With HSE03, we obtain for a Si-on-Ga substitution (Si(Ga)) in monoclinic BGaRu2 (space group P21/m) (1/8 substitution) a density of states within about 0.4 eV of the Fermi level of 0.308 states/eV per atom.